Simulation summary

Q: What does transition-state theory on optB88-vdW//r2SCAN+rVV10 (no better than guessing on published processes) give for the initial uptake of SiH3Cl with no inhibitor on bare Si0.5Ge0.5(100), with buckled dimers (p(2×2)) versus amorphous SiO2 with 4.1 OH per nm² (precursor pressure at the surface 10 Pa) (remark: r2SCAN+rVV10 missed its lab check on sticking probabilities; first steps on ideal surfaces, not a film's selectivity; one patch of a glass that a learned potential made; the limits are for a further step that takes 1 s or no time; the slab has a lower form; this approach missed its lab check on selectivity; uptake on bare SiGe may be too low)?
A: The lower limit of log10 of the uptake rate on bare SiGe over that on SiO2 (400 °C) is 4.1, the lower limit of log10 of the uptake rate on bare SiGe over that on SiO2 (500 °C) is 2.1, the lower limit of log10 of the uptake rate on bare SiGe over that on SiO2 (600 °C) is 0.5, the upper limit of log10 of the uptake rate on bare SiGe over that on SiO2 (400 °C) is 7.8, the upper limit of log10 of the uptake rate on bare SiGe over that on SiO2 (500 °C) is 7.2 and the upper limit of log10 of the uptake rate on bare SiGe over that on SiO2 (600 °C) is 6.8.